{"compound": "monoclinic Cd6SSe3Te2", "space_group": "Pm, No. 6", "system": "substitutional Bi on the Te site (BiTe) (site 1 of 2), 1/8 substitution", "method": "DFT-PBEsol", "remark": "doubtful", "total spin moment per cell [Bohr magnetons]": 0.248, "highest spin moment of any atom [Bohr magnetons]": 0.054}
{"compound": "wurtzite-stannite Cu2S4SiZn", "system": "substitutional Ga on the Zn site (GaZn), 1/4 substitution", "method": "DFT-PBEsol", "remark": "doubtful: the moment doesn't fit the electron count, so bands are partly filled on this k-mesh", "total spin moment per cell [Bohr magnetons]": 0.679, "highest spin moment of any atom [Bohr magnetons]": 0.148}